Calculated properties

We ran MACE-MPA-0 (machine-learned potential) on Be$_{2}$Cd$_{3}$SSe$_{4}$ [R3m] and found that its bulk elastic modulus is 56 GPa.
When Cu$_{4}$W [I4/m] is calculated with PET-OMat-S (machine-learned potential), the bulk elastic modulus is 170 GPa.